Calculated properties

AlAsInSb in Pmm2, orthorhombic, cell parameters taken from AlInPSb by GGA-PBEsol → mean NN distance 2.535 Å, average of the 4 shortest interatomic distances from the As site 2.535 Å
ordered Si$_{0.25}$Ge$_{0.75}$O$_2$ in Immm, orthorhombic, biaxially strained by +3% in the (001) plane, cell otherwise fixed by GGA-PBEsol → mean NN distance 1.874 Å, distance from oxygen to the closest atom in its first coordination shell 1.811 Å, distance from oxygen to the furthest atom in its first coordination sphere 1.935 Å
O$_{12}$SeW$_3$ in P4mm, tetragonal, pressurized to 4 GPa by GGA-PBEsol (remark: doubtful) → mean NN distance 1.779 Å, average of the 5 shortest interatomic distances from the Se site 1.761 Å
YLaSiGeO7 in P1, +3.6% biaxial strain in the (010) plane, other dimensions held by GGA-PBEsol → mean NN distance 1.822 Å, distance from lanthanum to the closest atom in its first coordination shell 2.405 Å, distance from lanthanum to the furthest atom in its first coordination sphere 2.615 Å
δ-MoN in P6$_3$mc, hexagonal, biaxially strained by +1.5% in the (0001) plane, cell otherwise fixed by GGA-PBE → mean NN distance 2.158 Å, distance from nitrogen to the closest atom in its first coordination shell 2.144 Å, distance from nitrogen to the furthest atom in its first coordination sphere 2.248 Å
O$_4$TaV in P-42$_1$m, tetragonal, cell parameters taken from TaNbO$_4$ by GGA-PBEsol → mean NN distance 1.995 Å, average of the 6 shortest interatomic distances from the V site 2.040 Å
β-InSe in P63/mmc, -4.5% biaxial strain in the (0001) plane, other dimensions held by PBE+D3(BJ) → mean NN distance 2.617 Å, distance from indium to the closest atom in its first coordination shell 2.617 Å, distance from indium to the furthest atom in its first coordination sphere 2.763 Å
Ba$_2$O$_6$SnTi in Amm2, orthorhombic, +2% [001] uniaxial strain, lateral dimensions fixed by r²SCAN → mean NN distance 2.135 Å, distance from barium to the closest atom in its first coordination shell 2.829 Å, distance from barium to the furthest atom in its first coordination sphere 3.066 Å